With PBEsol, we obtain for ZnSiSb<sub>2</sub> (space group I-42d, #122) (-0.5% biaxial strain in the (100) plane) a lowest zone-center optical phonon frequency (negative if imaginary) of 51.86 cm^-1.

Calculations on TiPtAl (space group P6<sub>3</sub>/mmc, #194) (+2.4% uniaxial strain along [11-20], other dimensions held) with PET-MAD-S 1.6 (machine-learned potential) yield a lowest zone-center optical phonon frequency (negative if imaginary) of 68.33 cm^-1.